First-principles data

| formula | symmetry | system | functional | result |
|---|---|---|---|---|
| monoclinic ordered Ge<sub>1.5</sub>Si<sub>1.5</sub>N<sub>4</sub> | Pm, No. 6 | - | HSE06@PBE | computed bandgap energy 4.82 eV |
| hexagonal ordered In<sub>0.5</sub>Ga<sub>0.5</sub>S | P-6m2, No. 187 | - | PBE+D3(BJ) | m<sub>h</sub>* (harmonic average over directions) 0.352 mₑ; G<sub>VRH</sub> 18.91 GPa; Young's modulus (Voigt–Reuss–Hill average) 47.44 GPa; C<sub>11</sub> 89.77 GPa; C<sub>12</sub> 27.04 GPa |
| tetragonal N<sub>2</sub>ScY | P4/mmm, No. 123 | [001]–[110] shear strain: +1.8% | WC | strain-induced change in total energy 1.838 meV atom⁻¹; shear stress σ<sub>s</sub> 2.551 GPa |
| orthorhombic AuIn<sub>4</sub> | Ccce, No. 68 | - | GGA-PBEsol | formation enthalpy -0.12 eV atom⁻¹ |
| PbTaCSn | P3m1 | - | PW91 | mean atomic volume 22.3 Å3/atom |
| monoclinic Ge<sub>3</sub>Sb<sub>2</sub>Se<sub>3</sub>Te<sub>3</sub> | C2/m, No. 12 | biaxial ε<sub>∥</sub> = +1.6%, (001) plane | GGA-PBEsol | longest Te bond length in the first coordination shell 3.037 Å; lattice strain perpendicular to the (001) planes -1.107 % |
| orthorhombic Al<sub>6</sub>CoNiRu<sub>4</sub> | Cmmm, No. 65 | biaxial ε<sub>∥</sub> = -1%, (001) plane | GGA-PBEsol | longest Ni bond length in the first coordination shell 3.022 Å; lattice strain perpendicular to the (001) planes 0.947 % |
| monoclinic Ga<sub>5</sub>InN<sub>6</sub> | Cm, No. 8 | biaxial ε<sub>∥</sub> = +4.5%, (001) plane | GFN1-xTB (tight binding) | mean atomic volume 14.3 Å3/atom |
| monoclinic ordered Ge<sub>0.5</sub>Si<sub>0.5</sub>O<sub>2</sub> | P2, No. 3 | uniaxial strain ∥ [001]: -0.5% | r²SCAN | mean atomic volume 13.0 Å3/atom |
| tetragonal ordered Hf<sub>0.25</sub>Ti<sub>0.25</sub>Zr<sub>0.5</sub>O<sub>2</sub> | P-42m, No. 111 | uniaxial strain ∥ [001]: +3% | GGA-PBEsol | m<sub>e</sub>* 2.41 mₑ |
| rhombohedral CHf<sub>2</sub>N | R-3m, No. 166 | - | GGA-PBE | lattice parameter along the a axis 3.248 Å; c lattice constant 15.92 Å; ρ<sub>calc</sub> 13.11 g/cc; mean distance to the closest neighbouring atom 2.291 Å; smallest first-neighbour distance of hafnium 2.285 Å; longest Hf bond length in the first coordination shell 2.310 Å |
| cubic O<sub>3</sub>SrV | Pm-3m, No. 221 | - | GGA-PBEsol | magnetic moment 0.00 μB per atom |
| rhombohedral IrPt | R-3m, No. 166 | in the PtCu lattice | GGA-PBEsol | average DOS within approximately ±0.2 eV of the Fermi level 1.105 states/eV per atom; average electron speed at the Fermi level 5.686 10⁵ m/s |
| hexagonal HfN<sub>2</sub>W | P-6, No. 174 | - | GGA-PBE | average DOS within approximately ±0.4 eV of the Fermi level 0.160 states/eV per atom |
| Cr3ZrCN3 | P3m1 | on the lattice of Cr3RuCN3 | GGA-PBEsol | average DOS within approximately ±0.2 eV of the Fermi level 0.661 states/eV per atom |
| MnBiBO4 | Cmce | - | r²SCAN | magnetic moment 0.00 μB per atom |